First-principles data

With DFT-PBEsol, we obtain for the V_Ta[0] defect (site 2 of 2) in Ta2WMoN4 [P3m1] (32-atom simulation cell) an average DOS within approximately ±0.4 eV of the Fermi level of 0.256 states/eV per atom.